Calculated properties

formula	case	theory	remark	shortest bond length Ti-N [Å]	longest bond length Ti-N [Å]	bond length Ti-Cl (to the adsorbate) [Å]	bond length Ti-W (to the adsorbate) [Å]
bare TiN(100)	surface Ti atom (bonded to 5 N, and to Cl and W of the adsorbate; level with the adsorbate-free surface's top heavy atom) beside reacted WCl6 (split into Cl4W (on N and Ti) and 2 × Cl (on Ti)), coverage 0.86 per nm²	r²SCAN+rVV10	other products may be lower	2.11	2.18	2.46	2.70